{"compound": "AlGa₂NiRu₂Ti₃", "space_group": "Amm2", "method": "PET-OMat-S (machine-learned potential)", "E_f [eV/atom]": -0.55}
{"compound": "Hf4Te3SeH4I4", "space_group": "R3m", "method": "rVV10", "E_f [eV/atom]": -0.88}
{"compound": "Nb₂TaW₃", "space_group": "P4/mmm", "method": "r²SCAN+SOC", "E_f [eV/atom]": -0.05}
{"compound": "Fe₅Ir", "space_group": "P4/mmm", "method": "r2SCAN", "E_f [eV/atom]": -0.10}
{"compound": "cubic HfO₇V₂", "space_group": "Pa3̄", "method": "HSE06", "E_f [eV/atom]": -2.83}
{"compound": "Ca₄Co₄GeN₂Si", "space_group": "C2/m", "method": "MACE-MPA-0 (machine-learned potential)", "E_f [eV/atom]": -0.58}
{"compound": "InS₃Sb", "space_group": "C2/m", "system": "ultrathin sheet, 1L nanosheet", "method": "r²SCAN+D3(BJ)", "E_f [eV/atom]": -0.49}
{"compound": "Co₂Si₂Y", "space_group": "I4/mmm", "method": "PET-OMat-S (machine-learned potential)", "E_f [eV/atom]": -0.83}
{"compound": "AuBa₂Cu", "space_group": "R3m", "method": "HSE06", "remark": "doubtful: it includes the strain energy of another functional's geometry", "E_f [eV/atom]": -0.39}
{"compound": "AlY", "space_group": "Pm-3m", "method": "LDA", "remark": "doubtful: it includes the strain energy of another functional's geometry", "E_f [eV/atom]": -0.45}
{"compound": "CoRhRu", "space_group": "I4mm", "method": "r2SCAN", "remark": "doubtful: it includes the strain energy of another functional's geometry", "E_f [eV/atom]": 0.14}
{"compound": "Ta3V2Si", "space_group": "Cmmm", "method": "PET-OMat-S (machine-learned potential)", "E_f [eV/atom]": -0.16}
{"compound": "CrMo₃Nb₄", "space_group": "P4/mmm", "method": "HSE06", "remark": "doubtful: it includes the strain energy of another functional's geometry", "E_f [eV/atom]": 0.05}
{"compound": "Cd₄SSe₃TeZn", "space_group": "C2", "method": "PBEsol", "E_f [eV/atom]": -0.54}
{"compound": "Cu₂La₃Zn", "space_group": "P4/mmm", "method": "HSE06", "remark": "doubtful: it includes the strain energy of another functional's geometry", "E_f [eV/atom]": -0.20}
{"compound": "B₄Mn", "space_group": "Pnnm", "method": "SevenNet-0 (machine-learned potential)", "E_f [eV/atom]": -0.33}